First-principles data

1. one W atom adsorbed on the Ir(111) slab with an applied equibiaxial tensile strain of 3%: r²SCAN+rVV10 (remark: the program warned about an electronic state) shortest interatomic distance to Ir at the top of the lowest hopping barrier 2.27 Å, height above the topmost atom of the clean surface at the saddle point of the lowest-barrier hop 1.56 Å, Bader charge at the transition state for the most favourable hop 0.86 e, Hirshfeld spin moment (absolute value) of the diffusing adatom at the top of the lowest hopping barrier 0.00 Bohr magnetons
2. one tungsten adatom on a 1×1 commensurate iridium overlayer two atomic layers thick on Rh(111): DFT (PBEsol) (remark: the added element's arrangement is assumed) shortest interatomic distance to Ir at the top of the lowest hopping barrier 2.29 Å, height above the topmost atom of the clean surface at the saddle point of the lowest-barrier hop 1.79 Å, Bader charge at the transition state for the most favourable hop 0.77 e, Hirshfeld spin moment (absolute value) of the diffusing adatom at the top of the lowest hopping barrier 0.00 Bohr magnetons